Calculated properties

compound  symmetry  system  method  remark  result
the aqueous cleavage of the W-O bond of WO2(OH)-OWO2OH (a cluster model of WO3) by H3PO4  -  3 further explicit waters, etchant at 1 mol/L, a path on which the metal first binds the new group  r²SCAN-D4/SMD//B3LYP-D4  this method missed its lab check; the metal has fewer neighbors than in many solids, so may react far more easily than its film; the metal may hold too few waters; ωB97M-V's barriers on metals are below measured ones; forms with a further bridge, which can be much lower, were left out  Gibbs energy of activation at 25 °C taken as the largest increase from the reactants or any preceding minimum 48.9 kJ mol⁻¹; log10 of the per-bond transition state theory rate in s⁻¹ at 25 °C in 1 M etchant 4.2
monoclinic HfO2  -  defect pair of a Ta substitutional on Hf and an Y substitutional on Hf (TaHf–YHf), -1 charge state, S = 1/2, symmetry close to C1  DD-PBE0 on HSE06 geometries  -  N↑ − N↓ summed over all Hf atoms 0.07 electrons; N↑ − N↓ summed over all O atoms 0.25 electrons; N↑ − N↓ summed over all Ta atoms 0.67 electrons; N↑ − N↓ summed over all Y atoms 0.00 electrons
OH⁻ + N(CH3)4⁺ cleavage of SiF3-H at its Si-H bond in water  -  associative mechanism, 3 additional explicit waters, preformed etchant complex at 1 mol/L  r²SCAN-D4/SMD//B3LYP-D4  this method missed its lab check; the change with temperature is unreliable; another path, with a much lower barrier, may be taken instead  lg(k/s⁻¹) per bond from Eyring theory at 80 °C and c(preassociated etchant) = 1 mol/L 0.6
hydroxylated α-Al2O3(0001), with 15.3 bridging OH per nm²  -  surface O atom (bonded to H and 2 Al, and to Ta of the adsorbate; donating 2 H bonds to O; 0.2 Å above the adsorbate-free surface's top heavy atom) beside intact adsorbed Ta(NtBu)(NMe2)3, coverage 0.73 per nm²  PBEsol ΔSCF on r²SCAN+rVV10 geometries  its lab check passed, but had no case like this  BE(O 1s) relative to E_vac of the surface prior to adsorption (single-line experimental calibration) 535.49 eV; O 1s core-level shift with respect to the substrate line 1.15 eV
initially bare Au(111), after adsorbing 4.6 F per nm²  -  removal of one surface atom as AuF3(g), 0.87 nm² cell  rev-vdW-DF2//r²SCAN+rVV10  not checked against measurements; an upper bound  energy of removal at the most favourable site found, using surface ligands where any are needed 3.54 eV
Al2O3-covered GaN(0001)  -  Ga atom (bonded to 1 O at 1.91 Å, 2 N at 1.92 to 1.93 Å and 1 F at 1.95 Å; bonded to the added F; 0.6 Å into the GaN from the interface at the Ga face (0001) of GaN) at an N vacancy with added F (charge 0; 0.4 Å into the GaN from the interface at the Ga face (0001) of GaN) in a stack  HSE06 ΔSCF  atoms' shifts narrowly missed their lab check; one small model of the interface; the glass has partly ordered  EB(Ga 2p) − ⟨EB⟩(Ga 2p inside defect-free GaN) 1.15 eV
Zn2SnO4 (P4122) doped to 1.5×10²¹ cm⁻³ with Ga on the Zn sublattice (6.25% of sites)  -  ordered array of neutral impurities, 6 nearest-neighbor O, pure host's r2SCAN lattice, local symmetry 2, spin-orbit coupling neglected  TASK on r²SCAN geometries  not checked against measurements; another form is close in energy, and other methods may prefer it  zone-folding-corrected Fermi velocity ratio vF(doped)/vF(undoped band) 1; spectral weight of the unfolded band at the Fermi surface 99 %; proportion of the band's wavefunction weight on Ga sites at E = EF 1.7 %; percentage contribution of the replaced atom to the undoped band at the Fermi level 0.9 %
gas-phase dissociative ionization e⁻ + TaCl4(SMe) → TaCl4⁺ + SMe + 2 e⁻  -  -  CCSD(T)//ωB97X-D3(BJ)  not checked against measurements  thermodynamic energy threshold E_thr at 0 K 9.92 eV
In-Ga-Zn oxide (amorphous, 1:3:6 metal atomic ratio)  -  O atom (bonded to 2 Ga and 1 Zn; 2.92 Å from the defect) at an O vacancy (charge 0; the missing O was bonded to 1 Ga and 3 Zn; nearest metals Zn at 1.5 Å, Ga at 2.2 Å, Zn at 2.4 Å, Zn at 2.6 Å and Ga at 3.1 Å)  DFT (r2SCAN)  not checked against measurements; a learned potential made the glass; it may ionize in a larger cell; with the core hole its sign may differ  initial-state ΔBE(O 1s) vs. the O mean in the defect-free film 0.35 eV; initial-state O 1s core-level shift (CLS) from the same atom's binding energy in the pristine structure -0.19 eV
HBr on Si-terminated tetragonal WSi2(112) with 6.4 preadsorbed Br atoms per nm²  -  in-plane cell area 1.24 nm²  r²SCAN+rVV10//rev-vdW-DF2  the same calculation in rev-vdW-DF2 missed its lab check on clean surfaces; the surface itself rearranges; the layer has a lower arrangement that the search missed  Ead (negative = bound) -0.24 eV; change in adsorption energy relative to the clean surface (positive = weaker binding) 0.07 eV
wurtzite GaN  P63mc  Mn on Ga's site next to S on N's site, charge 0, spin 5/2, about Cs symmetry, nucleus: Ga with 4 N at 1.90 to 1.96 Å, 3.22 Å from the atom with the most spin, mean of 2 alike  r²SCAN on HSE06 geometries  the isotropic part lacks core polarization; in a test radical the isotropic part was over 25% off the all-electron value  gallium-69 contact hyperfine constant 14.6 MHz; axial hyperfine coupling constant b of ⁶⁹Ga (with A∥ = a + 2b) 0.71 MHz
the aqueous cleavage of the Ge-Si bond of GeH(OH)2-SiH3 (a cluster model of SiGe) by OH⁻ with N(CH3)4⁺  -  3 further explicit waters, etchant at 1 mol/L, its parts already together, associative path  ωB97M-V/SMD//B3LYP-D4  this method missed its lab check; ωB97M-V's barriers for Ge and SiGe are far above those from measured etch rates  Gibbs energy of activation at 25 °C taken as the largest increase from the reactants or any preceding minimum 71.9 kJ mol⁻¹; lg(k/s⁻¹) per bond from Eyring theory at 25 °C and c(preassociated etchant) = 1 mol/L 0.2
In-Ga-Zn oxide (amorphous, 3:1:1 metal atomic ratio)  -  In atom (bonded to 5 O at 2.06 to 2.26 Å), defect-free, melt-quenched sample 7  r²SCAN with semicore states  such values missed their lab check, which had only other elements; a learned potential made the glass; the sign means little, as η is near 1  quadrupole coupling constant C_Q of ¹¹⁵In 118 MHz
reaction Pt(CH3)2(Cp)* → Pt(CH3)(Cp)* + CH3* on Si-terminated PtSi(011) (axes b < a < c)  -  -  RPBE//rev-vdW-DF2  -  activation energy from the adsorbed reactant 0.48 eV
Rh1 Si1  Pnma, #62  Si diffusion via vacancies, matrix self-diffusion, conventional cell with b < a < c  DFT (r2SCAN)  not checked against measurements; a lower path may be missing; activation energies built on it missed their lab check  migration energy along [010] 1.21 eV; Em (3D), upper bound 1.66 eV
HfS2 (P-3m1) with Br on 5.56% of the S sites (1.7×10²¹ cm⁻³)  -  bulk layered crystal, periodic array of neutral dopants, at the undoped r2SCAN+rVV10 lattice  r²SCAN on r²SCAN+rVV10 geometries  the same calculation in HSE06 missed its lab check  relative change in optical effective mass due to spin-orbit coupling for the undoped host with rigid bands at the same electron density 0.0 %